{"compound": "Tb2Ni2Al", "space_group": "Immm", "method": "r2SCAN", "V/N [Å3/atom]": 18.6}
{"compound": "GdO(NO₃)", "space_group": "No. 39", "method": "HSE06", "calculated smallest direct gap [eV]": 4.82, "bandgap calculated with spin–orbit coupling (SOC) [eV]": 4.70}
{"compound": "pyrite-type GeN2", "space_group": "Pa-3", "method": "an optimally tuned hybrid with spin-orbit coupling", "calculated bandgap [eV]": 3.86}
{"compound": "RuRh₂", "space_group": "No. 139", "system": "(1 0 3) facet", "method": "r2SCAN", "surface energy σ [J m⁻²]": 2.44}
{"compound": "Ca₈Bi₅As", "space_group": "No. 82", "method": "r2SCAN+rVV10", "formation energy per atom [eV/atom]": -1.07}
{"compound": "Hf2MoHg", "space_group": "P4/mmm", "method": "r2SCAN", "bulk modulus B [GPa]": 138}
{"compound": "AuHf₇O₁₆", "space_group": "No. 1", "method": "r2SCAN", "bulk modulus B [GPa]": 210}
{"compound": "Zr₂₇VTe₂₆", "space_group": "No. 187", "method": "r2SCAN", "bulk modulus B [GPa]": 98}